Fe₄IrGa₅ (P4/mmm)
functional: DFT-PBEsol
formation enthalpy: -0.20 eV/atom

ordered NaNbSe₀.₅S₂.₅ (Cm)
functional: SevenNet-0 (machine-learned potential)
formation enthalpy: -0.93 eV/atom

ZrVMo2N4 (P-1)
functional: r2SCAN+rVV10
formation enthalpy: -0.99 eV/atom

Bi₂AsSeCl (I4̄m2)
functional: DFT (LDA)
formation enthalpy: 0.01 eV/atom

Mg7Se6Te (R3m)
functional: SevenNet-l3i5 (machine-learned potential)
formation enthalpy: -1.19 eV/atom

Ba₃VN₃ (Cmcm)
functional: DFT-r2SCAN
formation enthalpy: -1.01 eV/atom

BaNbN2O8 (P-3m1)
functional: DFT-PBEsol
formation enthalpy: -1.16 eV/atom

Rb₂CdSnTe₄ (I4̄2m)
functional: PET-OMAD-S (machine-learned potential)
formation enthalpy: -0.62 eV/atom